Calculated properties

* AuCu3 [P63/mmc], Li substituting for Cu, 1 in 18: LDA near-Fermi-level density of states (DOS, window half-width ≈ 0.4 eV) 0.290 states/eV per atom